DFT results

substitutional As at the Ni site 0.2 Å below the Al/Ni-terminated NiAl(110) surface (off-site relaxation of As) was studied in r2SCAN+rVV10 on rescaled rev-vdW-DF2 geometries (remark: the same calculation in rev-vdW-DF2 missed its lab check on pure metals), where its As_Ni defect formation energy with chemical potentials from gas-phase AsH3 minus 3/2 H2 for As and the ferromagnetic elemental solid for Ni equals -0.49 eV and its segregation energy ΔE_seg referenced to a like site 4.2 Å beneath the surface (negative values favour this site) equals -2.74 eV.